DFT results

Pt2Pd3Ni3 [Pmmm], on the lattice of Fe2Pd3Ni3 | DFT (PBEsol) | calculated VBM–CBM gap 0.00 eV
Sn$_5$MgTe$_6$ [#12] | HSE06 hybrid DFT | calculated VBM–CBM gap 0.43 eV